Calculated properties

free-standing (011) slab of polar orthorhombic (Pca21) ZrO2 with 8 cation layers, polar axis c, with 2 H2O taken up on each face per 38 Å² cell | r²SCAN on r²SCAN+rVV10 geometries (remark: the same calculation in r2SCAN+rVV10 missed its lab check; includes the effect of the field from its faces' net charge; it may have no barrier to the lower form; rough, as the bare film leaves this phase; only metastable) | energy change from the bare film (per H2O taken up, negative if favorable) -1.117 eV
(0001) face of beta-Si3N4 carrying 6.0 NH2 sites and 6.0 NH sites per nm², band of the symmetric N-H stretch of weakly hydrogen-bonded NH2 bonded to Si (7 modes per cell) at the reacting site before the step N-H* + MoCl5 → N-MoCl4* + HCl, 1.5 nm² cell | r²SCAN+rVV10 (remark: such values missed their lab check in r2SCAN+rVV10) | harmonic wavenumber (intensity-weighted mean) 3499 cm-1 | harmonic wavenumber with D in place of H 2529 cm-1